First-principles data

crystal	symmetry	system	theory	remark	highest zone-center phonon [cm-1]
CsRbLiRhBr6	P3m1, no. 156	(11-20) in-plane biaxial strain of +1.5%	r2SCAN	without LO-TO splitting	276
Ba-Ag-Zn-In compound BaAgZnIn	R3m, no. 160	-	PET-OMAD-S (machine-learned potential)	without LO-TO splitting	164
Cu2SiSe3	Imm2, no. 44	-	PET-OMAD-S (machine-learned potential)	without LO-TO splitting	416
Ga2Y2BN5	Imm2, no. 44	-	HSE06	without LO-TO splitting	853
Hf-Ti compound HfTi2	P6/mmm, no. 191	-	PET-OMat-S (machine-learned potential)	without LO-TO splitting	181
Sr-Sc-In-Ga compound Sr4Sc4In3Ga	I4mm, no. 107	ε_[110] = +2%, uniaxial	PBEsol	without LO-TO splitting	223
Zn5S3Te2	C2, no. 5	ε_[010] = -1.5%, uniaxial	HSE06	without LO-TO splitting	307
ZrNBr	R-3m	-	HSE06+D3(BJ)	without LO-TO splitting	639
NaSbSe2	R-3m, no. 166	at the lattice parameters of NaGdSe2	MACE-MPA-0 (machine-learned potential)	without LO-TO splitting	192
MnTaGaC	P-3m1	-	PBEsol	without LO-TO splitting	714
In4Sb3Bi	P-43m, no. 215	(001) in-plane biaxial strain of +4.5%	BEEF-vdW	without LO-TO splitting	143
YMo2Si2C	P4/mmm, no. 123	-	PBEsol	without LO-TO splitting	573
Na2HgSiS4	I-42m, no. 121	at the lattice parameters of Ag2HgSiS4	PET-OMat-S (machine-learned potential)	without LO-TO splitting	524
calcium oxide (CaO3)	Aea2, no. 41	-	r2SCAN	without LO-TO splitting	928
HP-Bi2O3	-	+1.6% biaxial strain parallel to (10-10), zero out-of-plane strain	PBEsol	without LO-TO splitting	541
Pd-Cu-Au-In compound Pd3CuAu2In6	R-3, no. 148	-	PBEsol	without LO-TO splitting	209
Ir-Pt compound Ir5Pt3	P4/mmm, no. 123	-	SevenNet-l3i5 (machine-learned potential)	without LO-TO splitting	175
calcium platinum telluride (CaPtTe)	I41md, no. 109	-	PET-OMat-S (machine-learned potential)	without LO-TO splitting	188
Mn-Rh-Al compound MnRh2Al3	P4/mmm, no. 123	(001) in-plane biaxial strain of -1.5%	r2SCAN	without LO-TO splitting	392
Mg7S3Te4	Imm2, no. 44	-	r2SCAN	without LO-TO splitting	361
barium calcium telluride (Ba3CaTe4)	P4/mmm, no. 123	-	r2SCAN	without LO-TO splitting	155
scandium aluminum oxide (ScAlO3)	P21/m, no. 11	-	PET-OMAD-S (machine-learned potential)	without LO-TO splitting	784
ZrAuAl	F-43m	-	PBEsol	without LO-TO splitting	257
Ta2Pd	Fmmm	-	PET-MAD-S 1.6 (machine-learned potential)	without LO-TO splitting	180